Formula; Space group; System; Functional; Remark; Result
Ti2PbCaO6; Pmm2, No. 25; -; DFT (r2SCAN); -; volume per atom 13 Å3/atom
In2Ni; Fm-3m, No. 225; (001) in-plane biaxial strain of -1%; LDA (VWN); -; "density of states within about 0.2 eV of the Fermi energy 0.440 states/eV per atom; mean carrier speed at the Fermi energy 9.711 10⁵ m/s"
Ag3AsSe4; P-43m, No. 215; -; HISS; -; "Voigt–Reuss–Hill shear modulus 12.20 GPa; E_VRH 33.62 GPa; elastic constant C11 56.79 GPa; elastic constant C12 40.34 GPa; elastic constant C44 15.90 GPa; Poisson's ratio ν_H in the Hill approximation 0.378"
AuTa; P4/mmm, No. 123; -; PBEsol+SOC; -; "density of states within about 0.2 eV of the Fermi energy 0.707 states/eV per atom; mean carrier speed at the Fermi energy 5.992 10⁵ m/s"
GaInAs2; Cm, No. 8; -; MACE-MPA-0 (machine-learned potential); without LO-TO splitting; ω_max(Γ) 235 cm⁻¹
Co2AlSi; P4/mmm; -; PBEsol+SOC; -; total magnetic moment per atom 0.3 μ_B/atom
BiSbS2F2; Pmn2_1, No. 31; -; PET-MAD-S 1.6+D3(BJ) (machine-learned potential); doubtful: the cell and its end members may not have kept one structure; enthalpy of mixing ΔH_mix from the Pnma end members BiSF and SbSF 5.712 meV/atom
PtCs2F4Cl2; I4/mmm, No. 139; +1% uniaxial strain parallel to [001]; DFT (r2SCAN); -; "min. optical phonon freq. at Γ (imag. as negative) 33.71 cm⁻¹; ε_∞ (isotropic average) 2.666; directionally averaged long-wavelength refractive index 1.633; linear birefringence (e-ray index minus o-ray index) 0.150"
InLiRb2Br2Cl4; P-1, No. 2; -; DFT-PBEsol; -; incompressibility 12 GPa
PdAg2Cu; I4/mmm, No. 139; -; RPA@r²SCAN; -; formation energy per atom 0.0 eV/atom
Sr4NiPtCu2P4; Imm2; -; DFT (r2SCAN); -; formation energy per atom -1.0 eV/atom
BiLaO2Se; I4mm, No. 107; using the LaBiO2Te cell parameters; B3PW91; -; computed lowest direct bandgap 2.147 eV
PdYLiSi; F-43m, No. 216; -; SevenNet-0 (machine-learned potential); -; volume per atom 17 Å3/atom
GaPdHf; P-6m2, No. 187; -; DFT-PBEsol; -; formation energy per atom -0.7 eV/atom
VYOSe2; C2/m, No. 12; -; hybrid DFT (HSE06); -; volume per atom 18 Å3/atom
ZnSr2TeO6; C2/m, No. 12; -; r²SCAN+D4; -; formation energy per atom -2.3 eV/atom
MgC2; P4_2/mnm, No. 136; +1.6% biaxial strain parallel to (110), zero out-of-plane strain; DFT-PBEsol; without LO-TO splitting; ω_max(Γ) 1946 cm⁻¹
Zn3Mg3S2Te3Se; Cm, No. 8; ε = +2% along [010], all other strain components zero; DFT-PBEsol; -; "strain energy E_s 2.586 meV/atom; uniaxial stress (tension positive) 1.571 GPa"
Sn2O3; P2_1/c, No. 14; -2.25% biaxial strain parallel to (001), zero out-of-plane strain; DFT (r2SCAN); -; computed band gap 1.6 eV
WNb2; P-3m1, No. 164; -; PET-MAD-S 1.6 (machine-learned potential); -; volume per atom 17 Å3/atom
HgZn6S6Se; R3m, No. 160; -; DFT-PBEsol; without LO-TO splitting; ω_max(Γ) 335 cm⁻¹
LiBa2O3; Immm, No. 71; -; DFT-PBEsol; -; θ_D from the mean sound velocity 229.8 K
Li2HgSiSe4; I-42m; -; rev-vdW-DF2; without LO-TO splitting; ω_max(Γ) 416 cm⁻¹
PtTiNbSe6; P3m1, No. 156; -; r²SCAN+D3(BJ); without LO-TO splitting; ω_max(Γ) 310 cm⁻¹